Simulation summary

| compound | space group | case | theory | remark | result | observed |
|---|---|---|---|---|---|---|
| SrY2Al2O7 | I4/mmm | - | r2SCAN+rVV10 | - | density 5.42 g cm⁻³; energy relative to competing phases -15 meV/atom; energy of cohesion 6.78 eV atom⁻¹ | - |
| Cu₅Nb₄O₁₂ | No. 12 | - | r2SCAN | - | maximum local magnetic moment 0.14 μ_B | - |
| Y₄Hf₄N₉ (103) surface | No. 71 | - | r2SCAN | - | work function Φ 2.04 eV | - |
| Ca₄₇Sc₂Al₁₇ | No. 1 | - | r2SCAN | - | E_f -0.15 eV atom⁻¹ | - |
| Sc5Hf2Ta3Os10 | R-3m | - | r2SCAN | - | modulus of rigidity 124 GPa; modulus of elasticity 317 GPa | - |
| CaY14HfON15 | Pmma | - | r2SCAN+rVV10 | - | E_f -2.11 eV atom⁻¹ | - |
| Ni20Sn3B6 | Fm-3m | - | r2SCAN | - | density 8.95 g cm⁻³; energy relative to competing phases 11 meV/atom; energy of cohesion 5.05 eV atom⁻¹; DOS(E_F) 0.66 per eV per atom | - |
| MnGa₃Nb₁₁WO₃₆ | No. 1 | - | r2SCAN | - | average volume per atom 12.2 Å3/atom | - |
| 1T-SiTe2 | P-3m1 | (0001) surface | r2SCAN+D4 | - | E_surf 0.13 J m-2 | - |
| Ca2GaTaO6 | P21/c | neutral O vacancy | r2SCAN | - | change in net magnetic moment per vacancy 0.00 μ_B | - |
| MgGa2SiP4 | Pmn21 | - | the Wannier-Mott model (on r2SCAN's masses and permittivity) | by the Wannier-Mott model | calculated electron–hole binding energy counted in the optical gap E_opt 0.03 eV | - |
| Mn(AsF₆)₂ | No. 148 | - | r2SCAN+U+rVV10 | - | average volume per atom 12.3 Å3/atom | - |
| CoB2 | P21/m | - | r2SCAN | - | B_0 265 GPa | - |
| Ti₅CN₃ | No. 146 | - | PBEsol | - | modulus of rigidity 148 GPa; modulus of elasticity 366 GPa | - |
| Be₂Si₂SbAs₃ | No. 5 | - | HSE06 with spin-orbit coupling | - | minimum direct gap minus fundamental gap from HSE06 with spin-orbit coupling 0.00 eV; HSE06 band gap reduction due to spin-orbit coupling 0.11 eV | - |
| CsSc₃O₅ | No. 155 | - | r2SCAN | - | magnetic moment 0.00 Bohr magnetons per atom | - |
| FrLiAl4Sb2Te4 | C2 | (001) surface | r2SCAN+rVV10 | - | semi-local DFT ionization potential (IP) 4.21 eV; electron affinity χ from a semilocal functional 2.40 eV | - |
| Mg₂PdAu₅Zn₂Al₂ (101̄0) surface | No. 164 | - | r2SCAN | - | E_surf 1.01 J m-2 | - |
| Na₂SeS₄ (001) surface | No. 14 | - | r2SCAN+rVV10 | - | semi-local DFT ionization potential (IP) 5.25 eV; electron affinity χ from a semilocal functional 3.82 eV | - |
| ZnMoO4 | P2/c | - | r2SCAN | - | calculated energy band gap 2.53 eV | band gap = 3.22 eV (wolframite) |
| LaY₂AuO₆ | No. 2 | - | r2SCAN | - | E_f -2.96 eV atom⁻¹ | - |
| FeAl₃ (110) surface | No. 136 | NSP calculation | r2SCAN | - | E_surf 1.98 J m-2 | - |
| Sc3ZrSi3Bi | Cmcm | - | r2SCAN+rVV10 | - | modulus of rigidity 52 GPa; modulus of elasticity 131 GPa | - |
| RbV₁₂S₄ | No. 65 | - | r2SCAN | the magnetic order is undecided | maximum local magnetic moment 0.75 μ_B; J_s 0.03 T; magnitude of the spin polarisation P at the Fermi energy 13 % | - |